Simulation summary

formula  case  functional  enthalpy of formation [eV/atom]
HfSn2Se6  atomically thin sheet  r2SCAN meta-GGA  -0.75